double perovskite Ba2ScSbO6, substitutional S on the O site, substitution level 1/24 | r²SCAN+D3(BJ)-ATM | energy of substitution: 4.19 eV
AlB2P3 (space group P3m1, trigonal), substitutional Se on the P site (site 4 of 6), substitution level 1/18 | TM (remark: doubtful: it includes the strain energy of another functional's geometry) | energy of substitution: 0.61 eV
Ba3Pd2Zn4 (space group C2/m, monoclinic), substitutional Li on the Zn site (next to 1 Pd and 2 Zn), substitution level 1/12 | r²SCAN | energy of substitution: 0.35 eV
Zr2PdNi3Al2 (space group P3m1), Sn substituting for Al (next to 3 Ni and 3 Pd), 1 in 8 | MS0 (remark: doubtful: it includes the strain energy of another functional's geometry) | energy of substitution: 0.44 eV